First-principles data

formula, space group, system, method, density of states within about 0.4 eV of the Fermi level [states/eV per atom]
Sc2HfTl, "P4/mmm, no. 123", -, HISS, 0.750
Ta2Nb2FePt, "Cmme, no. 67", "m/n superlattice, m = 1, n = 1", HISS+SOC, 0.593